Computed values

TaNbW<sub>2</sub> (space group Fm-3m, No. 225) by LDA => mean atomic volume 16.1 A^3/atom
Ti<sub>4</sub>TaV<sub>3</sub>Mn<sub>2</sub> (space group Amm2, No. 38), uniaxial strain ε = +2% along [100] by PET-OMAD-S (machine-learned potential) (remark: without LO-TO splitting) => top zone-centre optical mode 297 cm^-1
Sr<sub>4</sub>ZnCdAs<sub>4</sub> (space group Cm, No. 8) by HSE06 => computed VBM–CBM gap 1.28 eV
Ti<sub>2</sub>NbSi<sub>2</sub> (space group P4/mbm, No. 127) by PBEsol => lowest optical phonon frequency at Γ (imaginary shown as negative) 119.0 cm^-1
HgZn4Te5 (space group R3m), +3% uniaxial strain along [1-100] by vdW-DF-C09 => mean atomic volume 29.4 A^3/atom
Li2Be2PBi (space group P4mm) by WC => E<sub>form</sub> -0.27 eV per atom
La<sub>2</sub>Ag<sub>2</sub>SiZn (space group P3m1, No. 156), same cell size and shape as La<sub>2</sub>Ag<sub>2</sub>SiSn by HSE03 => density of electronic states g(E) within roughly 0.2 eV on either side of the Fermi level 0.833 states/eV per atom
K<sub>3</sub>Ta<sub>2</sub>BiO<sub>9</sub> (space group P-3m1, No. 164) by r2SCAN => computed VBM–CBM gap 1.94 eV
VSiGe (space group P3<sub>2</sub>12, No. 153) by r2SCAN-L => E<sub>form</sub> -0.17 eV per atom
CsPS<sub>3</sub> (space group Immm, No. 71) by PBEsol => bulk modulus B<sub>0</sub> 9 GPa
AsSeCl (space group R3m, No. 160) by vdW-DF => mean atomic volume 27.9 A^3/atom
RbKO<sub>2</sub> (space group C2/c, No. 15), uniaxial strain ε = +1.5% along [001] by HSE06 => lowest optical phonon frequency at Γ (imaginary shown as negative) 62.52 cm^-1
IrPdSi (space group F-43m, No. 216) by LDA (VWN) => density of electronic states g(E) within roughly 0.2 eV on either side of the Fermi level 0.361 states/eV per atom, mean carrier speed at the Fermi energy 8.345 10⁵ m/s
hexagonal diamond Si, under +3% shear between [1-100] and [0001] by PET-MAD-S 1.6 (machine-learned potential) => lowest optical phonon frequency at Γ (imaginary shown as negative) 120.7 cm^-1
K2RhO2F (space group P-3m1) by PBEsol => E<sub>form</sub> -1.62 eV per atom
Sc<sub>3</sub>ZnIn<sub>3</sub>Si<sub>2</sub> (space group P-62m, No. 189) by HSE06 => E<sub>form</sub> -0.40 eV per atom